DFT results

Na5Y4Si4O16F (space group No. 82) was studied in DFT-r2SCAN, where its frequency of the strongest IR mode equals 931 1/cm, its integrated intensity of the strongest infrared absorption band equals 3309 km/mol, its IR intensity summed over all modes equals 18148 km/mol and its highest polar longitudinal optical phonon frequency equals 1037 1/cm.
Within r²SCAN and HSE06, Ba4InIrO8 (space group No. 65) is found to have a frequency of the strongest IR mode of 575 1/cm, an integrated intensity of the strongest infrared absorption band of 1697 km/mol, an IR intensity summed over all modes of 11686 km/mol and a highest polar longitudinal optical phonon frequency of 671 1/cm.